formula; space group; case; functional; remark; result
Ag₅AuSn₂; Pmm2; -; DFT-PBE; -; volume per atom 19 Å3/atom
PtCu₂; Fm3̄m; -; SCAN; -; DOS near EF (about ±0.2 eV) 0.387 states/eV per atom
TiMoN; Imma; -; LAK; -; DOS near EF (about ±0.2 eV) 0.558 states/eV per atom
Ta₅VC₆; C2/m; -; DFT-PBEsol; -; enthalpy of formation -0.6 eV atom⁻¹
LiZn; P4₂/mmc; -; DFT-PBE; doubtful: it includes the strain energy of another functional's geometry; energy relative to the Fd3̄m ordering 40.08 meV/atom
ZrTiSi₄; F222; -; DFT-PBE; -; volume per atom 16 Å3/atom
Rb2TeCl3Br3; R3m; +1.5% uniaxial strain along [11-20]; HSE06@PBE; -; computed energy band gap 2.9 eV
GeSi2O6; C2; -1.5% biaxial strain in the (001) plane; DFT-PBEsol; -; average electron effective mass 0.52 m_0